Task: estimate the r²SCAN result for Pu₂UCeN₄ (P2/m, #10).
Answer: enthalpy of formation -1.62 eV atom⁻¹

Q: What does r²SCAN give for IrTaB (Pmma, #51)?
A: The D(E_F) with spin-orbit interaction is 0.33 per eV per atom and the cohesive energy with SOC is 7.38 eV atom⁻¹.

Q: What does r2SCAN+rVV10 give for YDy₂Rb₃S₆ (C2/m, #12) (remark: 4f levels left out)?
A: The calculated minimum direct band gap is 2.99 eV.

Q: What does r²SCAN give for HfLi₂Se₃ (C2/m, #12)?
A: The energy separation between the two highest valence bands is 0.00 eV.